With mBEEF, we obtain for PtNi3 [C2/m] a density of states within about 0.2 eV of the Fermi energy of 0.516 states/eV per atom, an average Fermi velocity of 4.726 10⁵ m/s, an electron spin polarization in an energy window around E_F of -33.30 % and a largest local spin magnetic moment μ_spin of 0.950 Bohr magnetons.
Calculations on the (101) face of V6Ga2C [I4/mmm] (13.2 Å thick layer) with PBEsol yield a density of states within about 0.2 eV of the Fermi energy of 0.829 states/eV per atom.
Calculations on Mg2Pt [I4/mcm] with HSE12s (remark: doubtful) yield a density of states within about 0.2 eV of the Fermi energy of 0.170 states/eV per atom.
With optB88-vdW, we obtain for the (100) face of CaPt2AlSi [P4/nmm] (8.3 Å thick layer) a density of states within about 0.2 eV of the Fermi energy of 0.489 states/eV per atom.
Calculations on the (110) face of Pd2In [C2/m] (14.7 Å thick layer) with PBEsol yield a density of states within about 0.2 eV of the Fermi energy of 0.348 states/eV per atom.
Calculations on the (101) surface of ScTi2Ga4 [I4/mmm] (16.6 Å film) with BEEF-vdW yield a density of states within about 0.2 eV of the Fermi energy of 0.925 states/eV per atom.
With HSE06, we obtain for the (110) surface of TiTaNiAu [P4mm] (9.0 Å film) a density of states within about 0.2 eV of the Fermi energy of 0.533 states/eV per atom.
Calculations on the (110) surface of Ta4Ru5Zn [P4/mmm] (8.9 Å film) with vdW-DF3-opt1 (remark: doubtful) yield a density of states within about 0.2 eV of the Fermi energy of 0.606 states/eV per atom.
Calculations on the (10-10) surface of Zr6ZnSb2 [P-62m] (19.8 Å film) with PBEsol yield a density of states within about 0.2 eV of the Fermi energy of 0.876 states/eV per atom.
Calculations on the (001) face of Rh2Cu5 [C2/c] (10.0 Å thick layer) with r2SCAN+D3(BJ) yield a density of states within about 0.2 eV of the Fermi energy of 0.929 states/eV per atom.
Calculations on the (110) face of ZnAl3 [P4/mmm] (4.0 Å thick layer) with HSE06 (remark: doubtful) yield a density of states within about 0.2 eV of the Fermi energy of 0.333 states/eV per atom.
Calculations on the (010) face of RbO2F2 [C2/m] (6.6 Å thick layer) with HSE06 yield a density of states within about 0.2 eV of the Fermi energy of 0.369 states/eV per atom.
With BEEF-vdW, we obtain for Sc3Zr2Co2 [C2/m] a density of states within about 0.2 eV of the Fermi energy of 1.096 states/eV per atom.
With rVV10, we obtain for HfTiSe3Te [Pm] a density of states within about 0.2 eV of the Fermi energy of 0.285 states/eV per atom.
With r2SCAN+rVV10, we obtain for the (010) face of PtNiCu3 [Imm2] (7.0 Å thick layer) a density of states within about 0.2 eV of the Fermi energy of 0.815 states/eV per atom.
With MS-B86bl, we obtain for the (010) face of WAs2 [Cmc2_1] (17.6 Å thick layer) a density of states within about 0.2 eV of the Fermi energy of 0.341 states/eV per atom.
Calculations on an isolated sheet of TaPt2SSe5 [Cm] (2L) with r2SCAN+D3(BJ) yield a density of states within about 0.2 eV of the Fermi energy of 0.442 states/eV per atom.
With r2SCAN, we obtain for a (10-10) film of CoPt (about 9 Å thick, with Al for the outermost Pt) a density of states within about 0.2 eV of the Fermi energy of 0.741 states/eV per atom, an electron spin polarization in an energy window around E_F of -51.07 % and a largest local spin magnetic moment μ_spin of 2.134 Bohr magnetons.
Calculations on the (001) face of CaIrO3 [Pnma] (7.9 Å thick layer) with LDA yield a density of states within about 0.2 eV of the Fermi energy of 0.687 states/eV per atom.
With vdW-DF-cx, we obtain for the (100) face of La3AuAg3 [Imm2] (9.3 Å thick layer) a density of states within about 0.2 eV of the Fermi energy of 0.875 states/eV per atom.
Calculations on the (10-10) surface of ScRu3Sn2 [P-3m1] (11.7 Å film) with PBEsol yield a density of states within about 0.2 eV of the Fermi energy of 0.635 states/eV per atom.
With SG4, we obtain for Ti2NiAs [P2_1/m] a density of states within about 0.2 eV of the Fermi energy of 0.858 states/eV per atom.
Calculations on the (100) surface of Pt2Pd2Ni5 [C2/m] (10.4 Å film) with HSE06 yield a density of states within about 0.2 eV of the Fermi energy of 0.291 states/eV per atom, an electron spin polarization in an energy window around E_F of -30.30 % and a largest local spin magnetic moment μ_spin of 1.288 Bohr magnetons.
With HSE06, we obtain for Sc2HfCu [P4/mmm] a density of states within about 0.2 eV of the Fermi energy of 0.815 states/eV per atom and an average Fermi velocity of 3.297 10⁵ m/s.